NiRuAl2 intermetallic [Fm-3m] / r²SCAN / rms electron velocity at the Fermi level 5.36 10⁵ m/s / a-axis plasma frequency 4.94 eV / plasma energy along the b direction 4.94 eV / plasma energy along the c direction 4.94 eV